Computed values

Within DFT (LDA), a neutral Al interstitial in zinc-blende AlP (F-43m) (54-atom cell, Al-rich) is found to have an E<sub>f</sub> of 3.35 eV.
A neutral vacancy on the Se sublattice (site 3 of 3) in HfSSe (Cm) (27-atom simulation cell, with respect to the elemental phases) was studied in r2SCAN+D3(BJ), where its E<sub>f</sub> equals 4.00 eV.